Compound	Space group	Method	Remark	Elastic-constant Debye temperature T_D [K]
SnSi₂Ge₃	Imm2	PET-OMat-S (machine-learned potential)	-	343.8
Hg₃Sb₂S₂Cl₈	C2/m	SevenNet-l3i5+D3(BJ) (machine-learned potential)	-	153.8
Sr₂Pd₄BiAsP₂	Amm2	SevenNet-0 (machine-learned potential)	-	178.6
Be₃B₂O₆	P4₂/mnm	MACE-MPA-0 (machine-learned potential)	-	1021
Mg6Sb3As	R-3m	PBEsol	-	286.2
TaFe	Pm3̄m	PET-OMat-S (machine-learned potential)	-	288.3
In₂AlAs₂Sb	Imm2	PBEsol	doubtful	248.3
LaTh₃Zn₂	Fmm2	PET-MAD-S 1.6 (machine-learned potential)	-	154.6